Computed values

(111)-oriented TiN with O on every N site of the next growth layer and H attached to one of every three such O atoms, Hf atom (bonded to 4 Cl, and to O of the surface) of intact adsorbed HfCl4, adsorbed at an areal density of 1.08/nm² | r2SCAN on r2SCAN+rVV10 geometries (remark: an idealized termination) | net Bader charge of the hafnium atom in the ground state 2.43 e | q_Bader(Hf) with the core hole (hole charge included) 2.27 e | Bader electron gain ΔN of the adsorbate in response to core ionization (overestimates the transferred charge) 0.83
gaseous FeO(OH), name: hydroxooxoiron | B2GP-PLYP-D3(BJ)//ωB97X-D3(BJ) (remark: not checked against measurements; a ground state's spin is unsure) | vertical IP 10.64 eV | VEA 1.90 eV | AEA 2.02 eV
ZnO(0001) (wurtzite, hydroxylated, 5.6 bridging OH/nm²), C atom (in C4H10Ga; bonded to 3 H and C; one of 2 alike) of the adsorbed product of the step O-H* + GaEt3 → O-GaEt2* + C2H6, adsorbed at an areal density of 0.92/nm² | HSE06 ΔSCF on r2SCAN+rVV10 geometries (remark: not checked against measurements; the slab has an unscreened polarization field; the product may have lower forms) | C 1s XPS chemical shift vs. C bonded to 3 H and one C in gaseous TEGa -2.23 eV
solid Rh(acac)(C2H4)2, crystal of discrete molecules packed in Pnma, primitive cell of 4 f.u. | rev-vdW-DF2 | average Rh-O bond distance 2.043 angstrom | average Rh-C bond distance 2.119 angstrom | nearest C–H distance between neighboring molecules 2.74 angstrom | nearest O–H distance between neighboring molecules 2.50 angstrom | nearest C–C distance between neighbouring molecules 3.67 angstrom | nearest Rh–C distance between neighboring molecules 3.72 angstrom